Calculated properties

H2 on Mo(321) in the presence of preadsorbed acac (2.4 ligands/nm²) (1.67 nm² cell, acac: acetylacetonate) was studied in r2SCAN+rVV10//rev-vdW-DF2 (remark: the same calculation in rev-vdW-DF2 missed its lab check on clean surfaces; it may split as it lands), where its adsorption energy E_ads (negative = bound) equals -0.47 eV. Within r2SCAN ΔSCF on r2SCAN+rVV10 geometries, an N atom (in a molecule with no bond to the surface; bonded to H and 2 Si; accepting an H bond from O, donating an H bond to O) of intact adsorbed SiMe3(NHSiMe3) on amorphous HfO2 bearing 6.7 OH groups per square nanometer (adsorbate coverage of 0.84 per nm²) (remark: its lab check passed, but had no case like this; one small patch, and a learned potential made the glass) is found to have a N 1s BE (vs. E_vac of the adsorbate-free surface, one-point calibration to experiment) of 402.59 eV.